Simulation summary

Al3Cu2Ac (space group P6/mmm) | r2SCAN | crystallographic density Dx 6.50 g/cc | energy relative to competing phases -9 meV/atom | energy of cohesion 4.10 eV/atom | density of states at the Fermi energy 0.31 per eV per atom
Ni4In7SnO16 (space group P2/m) | r2SCANh | crystallographic density Dx 6.76 g/cc | energy relative to competing phases 64 meV/atom